Calculated properties

We ran r²SCAN on ScSiGeTaO8 (I-4m2) and found that its mh* (harmonic average over directions) is 3.232 m₀.

We ran r²SCAN on Zn2Sr2As3 (#12) (-2.4% biaxial strain in the (001) plane) and found that its longest Sr bond length in the first coordination shell is 3.449 Å and its lattice strain Δd/d0 of the (001) planes is 1.694 %.